formula	space group	case	method	remark	result
NiAs-type AuSn	-	uniaxially strained by +3% along [1-100]	r2SCAN	-	electronic density of states near the Fermi level (within about 0.2 eV) 0.325 states/eV per atom; mean Fermi speed 11.68 10⁵ m/s; energy difference ΔE with respect to the unstrained lattice 3.317 meV atom⁻¹; stress along the uniaxial loading direction (positive for tension) 1.439 GPa
BSe	R-3m, rhombohedral	-0.8% (0001) biaxial strain	LDA	doubtful: the cell may not be fully relaxed	volume 15.4 A^3/atom
ScCu2Au2Sn intermetallic	Imm2, orthorhombic	-	PET-MAD-S 1.6 (machine-learned potential)	doubtful: the cell and its end members may not have kept one structure	formation energy referenced to the F-43m phases of ScCu4Sn and ScAu4Sn -52.12 meV atom⁻¹
Pb2AsI	R-3m, rhombohedral	-	OFR2	-	formation energy from the elements -0.43 eV/atom